First-principles data

Calculations on interstitial Co in ScZr3N (space group Pm-3m) with r2SCAN yield a binding energy Eb of one inserted Co atom of -0.64 eV, a change in cell volume induced by one extra cobalt atom of -0.1 Å3 and a change in total magnetic moment of the cell on adding one Co atom of 0.00 μ_B.
With r2SCAN, we obtain for the cobalt interstitial in CaGdO2 (space group #166) (remark: with one O atom pushed out of its site, with the framework broken) a binding energy Eb of one inserted Co atom of -3.95 eV.
Calculations on the cobalt interstitial in orthorhombic trizirconium tetranitride with r2SCAN (remark: may include the filling of a band) yield a binding energy Eb of one inserted Co atom of -2.04 eV.
With r2SCAN, we obtain for the cobalt interstitial in Hf5Si4 (space group #92) a binding energy Eb of one inserted Co atom of -1.40 eV, a change in cell volume induced by one extra cobalt atom of 12.8 Å3 and a change in total magnetic moment of the cell on adding one Co atom of 0.00 μ_B.
Calculations on interstitial Co in HgCd3Te4 (space group I-42m) with r2SCAN+rVV10 (remark: may include the filling of a band) yield a binding energy Eb of one inserted Co atom of -2.57 eV.
With r2SCAN, we obtain for the cobalt self-interstitial in Co8Ga (space group #139) (remark: with the framework broken) a binding energy Eb of one inserted Co atom of -3.73 eV.
With r2SCAN, we obtain for the cobalt interstitial in HfZr2N (space group #36) a binding energy Eb of one inserted Co atom of -0.92 eV, a change in cell volume induced by one extra cobalt atom of 13.3 Å3 and a change in total magnetic moment of the cell on adding one Co atom of 0.00 μ_B.
With r2SCAN, we obtain for interstitial Co in Zr3O (space group R32) a binding energy Eb of one inserted Co atom of -1.40 eV, a change in cell volume induced by one extra cobalt atom of 12.0 Å3 and a change in total magnetic moment of the cell on adding one Co atom of 0.00 μ_B.
Calculations on the cobalt interstitial in CaGd4O7 (space group #2) with r2SCAN yield a binding energy Eb of one inserted Co atom of -3.92 eV, a change in cell volume induced by one extra cobalt atom of 3.3 Å3 and a change in total magnetic moment of the cell on adding one Co atom of 1 μ_B.
Calculations on the cobalt interstitial in Ca2Pd9As3 (space group #15) with r2SCAN (remark: with the framework broken) yield a binding energy Eb of one inserted Co atom of -1.20 eV.
Calculations on the cobalt interstitial in tetragonal diplatinum silicide with r2SCAN yield a binding energy Eb of one inserted Co atom of -1.47 eV, a change in cell volume induced by one extra cobalt atom of 6.0 Å3 and a change in total magnetic moment of the cell on adding one Co atom of 1.54 μ_B.
Calculations on the cobalt interstitial in HfZr5N5 (space group #12) with r2SCAN (remark: with one N atom pushed out of its site, with the framework broken) yield a binding energy Eb of one inserted Co atom of -1.71 eV.